Computed values

Compound; Space group; Theory; Result
HfTiAs₂; P3̄m1; DFT-r2SCAN; "average Bader charge of Hf 1.66 e; average Bader charge of Ti 1.42 e; average Bader charge of As -1.54 e"
K₂Na₄Be₂O₅; P4₂/mnm; DFT-r2SCAN; "average Bader charge of K 0.79 e; average Bader charge of Na 0.85 e; average Bader charge of Be 1.73 e; average Bader charge of O -1.68 e"
NiMnO₂(OH); Cmc2₁; r²SCAN+U; "average Bader charge of Ni 1.33 e; average Bader charge of Mn 1.79 e; average Bader charge of O -1.25 e; average Bader charge of H 0.63 e"
YPd₆Zn; P4/mmm; DFT-r2SCAN; "average Bader charge of Y 1.74 e; average Bader charge of Pd -0.38 e; average Bader charge of Zn 0.56 e"